Calculated properties

trigonal CaMn2As2 (space group P-3m1), -2% biaxial strain in the (0001) plane | DFT (PBE) | largest single-site spin moment (m_max) 3.516 μB | total energy per atom referenced to zero strain 6.366 meV/atom | mean biaxial stress (tension positive) -2.292 GPa
rhombohedral Ca3PtVO6 (space group R-3c) | r2SCAN meta-GGA | largest single-site spin moment (m_max) 2.520 μB
MnS2 (space group Pa-3), -2.25% uniaxial strain along [111] | HSE06 hybrid DFT | largest single-site spin moment (m_max) 1.126 μB; vs expt.: unstrained MnS2 (pyrite, Pa-3): ordered moment 5 μB (for Mn)
Hf2TiVO8 (space group C2/m) | DFT (PBE) | largest single-site spin moment (m_max) 0.786 μB
tetragonal RuCoNi (space group I4mm) | DFT (PBEsol) (remark: doubtful) | largest single-site spin moment (m_max) 0.861 μB
monoclinic La3V5SnO14 (space group C2) | PBE+U | largest single-site spin moment (m_max) 1.880 μB
rhombohedral BiFeO3 (space group R3c) | MS2 (remark: not the ground state) | largest single-site spin moment (m_max) 4.069 μB; vs expt.: ordered moment 3.7 μB (perovskite, for Fe, neutron diffraction)
orthorhombic Na2ZnCrF7 (space group Imma) | r2SCAN meta-GGA | largest single-site spin moment (m_max) 2.880 μB